First-principles data

[HSE06@PBE] Li2TaNbO6 (R3): calculated band gap = 5.47 eV
[PBE+D3] Al4Te2SeS (P3m1): calculated band gap = 1.00 eV
[PBE+D3(BJ)] ordered Ga2S1.5Se1.5 (P2/m): calculated band gap = 0.00 eV
[PBE0] In3GaAlP5 (R3m): calculated band gap = 2.30 eV